## HgCrO4 (Cmcm)
the Bethe-Salpeter equation for an X-ray absorption spectrum (on r2SCAN's bands) results
remark: at one of O's 2 sites
X-ray absorption cross section at the first maximum of the oxygen K edge from the Bethe–Salpeter equation: 2.93 Mb

## Ba3 O9 Te2 (#194)
the Bethe-Salpeter equation for an X-ray absorption spectrum (on r2SCAN's bands) results
remark: at one of O's 2 sites
X-ray absorption cross section at the first maximum of the oxygen K edge from the Bethe–Salpeter equation: 2.14 Mb